First-principles data

Compound & System & Method & Remark & Result \\
\hline
Cl/Si(100)-(2×1) (1 ML, one Cl per dimer atom) & surface Cl atom (bonded to Si; 0.2 Å below the adsorbate-free surface's top heavy atom) beside reacted Zr(NMe2)4 (split into C6H18ClN3Zr (with Cl from the slab, with no bond to the surface) and C2H6N (on Si)), 0.85 nm⁻² coverage & r2SCAN on r2SCAN+rVV10 geometries & other products may be lower & Bader charge of Cl (ground state) -0.74 e; Bader charge of Cl (with the core hole, counting its charge) -0.04 e \\
wurtzite-structure Al0.67Sc0.33N with 16.7% of its cation sites occupied by La & (0001) film, -3% biaxial strain, one Al24Sc16La8N48 SQS & r2SCAN+rVV10 & not checked against measurements & longitudinal sound speed along c at open circuit 7.62 km/s \\